DFT results

HfTi3Se5O3 [Pmm2] by SevenNet-l3i5 (machine-learned potential) => formation energy -1.7 eV per atom
AgO4I [I-42m, #121], +1.6% biaxial strain in the (001) plane by PBE+D3(BJ) => calculated band gap 0.1 eV; vs expt.: unstrained AgO4I (I41/a): band gap 1.69 eV (direct)
MnGaSe2I [P2/m, #10] by PET-OMat-S (machine-learned potential) => formation energy -0.3 eV per atom
AgCu3Ni2Sn2 [Pmm2, #25] by r2SCAN => volume 14 Å³ per atom
AuCu I by WC (remark: doubtful) => mean Fermi velocity 9.470 10⁵ m/s
ordered In0.5Ga0.5N [R-3m, #166] by r2SCAN (remark: doubtful) => mean electronic relative permittivity 8.310, long-wavelength refractive index (mean over directions) 2.883
TiNbN2 [P4/mmm] by PBE => volume 10 Å³ per atom
Mo3VS8 [P-6m2, #187] by LDA (VWN) => magnetic moment 0.0 μB per atom